KNbO3 (Amm2), Ir substituting for Nb, 1 in 6 by DFT (r2SCAN) => total spin moment per cell 2 Bohr magnetons, maximum local spin moment 0.830 Bohr magnetons
D019 GaFe₃, point defect Mn(Fe), 1/18 substitution by DFT (r2SCAN) (remark: doubtful: the cells may differ in a second way, such as a distortion that only some of them made, so their differences needn't come from the stated change) => density of states N(E) averaged over approximately EF ± 0.4 eV 0.583 states/eV per atom, spin polarisation in the vicinity of the Fermi level -39.91 %, total spin moment per cell 46.25 Bohr magnetons